Calculated properties

amorphous Al3O3N, one He atom, at one cell's lowest site, centred 2.26 Å from the nearest atom of the undisturbed glass, closest contact He to O 2.35 Å by PBE0-D3(BJ) on r2SCAN+rVV10 geometries (remark: not checked against measurements; a learned potential made the glass) -> E(host + dissolved gas) − E(host) − E(free gas) 0.32 eV
Na interstitial in a-CaMgSi<sub>2</sub>O<sub>6</sub>, +1 charge state, Fermi level at the middle of the gap, averaged over supercells using the most stable site in each by r2SCAN meta-GGA (remark: not checked against measurements; a learned potential made the glass) -> dissolution energy relative to bulk Na -1.86 eV, solution energy (atomic Na reference) -2.93 eV
rhenium (Re) [P6<sub>3</sub>/mmc, #194], substitutional Ni atom (Ni<sub>Re</sub>) by r2SCAN meta-GGA (remark: not checked against measurements) -> dissolution energy of Ni, referenced to bulk Ni 0.02 eV
an extra Rh atom in amorphous HfSiO4, charge -1, Fermi level at mid-gap, mean over cells' lowest sites by r2SCAN meta-GGA (remark: not checked against measurements; a learned potential made the glass) -> dissolution energy relative to bulk Rh 3.10 eV, solution energy (atomic Rh reference) -2.31 eV